Calculated properties

## Pd5Sn7 in I4mm
r2SCAN results
spectral reflectance R(λ) at 450 nm: 59 %
spectral reflectance R(λ) at 550 nm: 63 %
spectral reflectance R(λ) at 633 nm: 65 %
spectral reflectance R(λ) at 650 nm: 65 %

## Ca3PdAg2 in Cmmm
r2SCAN results
spectral reflectance R(λ) at 450 nm: 53 %
spectral reflectance R(λ) at 550 nm: 72 %
spectral reflectance R(λ) at 633 nm: 76 %
spectral reflectance R(λ) at 650 nm: 77 %